DFT results

We ran DFT-r2SCAN on MgZrPd2 in Cmmm and found that its density of electronic states g(E) within roughly 0.4 eV on either side of the Fermi level is 0.592 states/eV per atom and its relative energy vs. P4/mmm ordering is 7.539 meV per atom.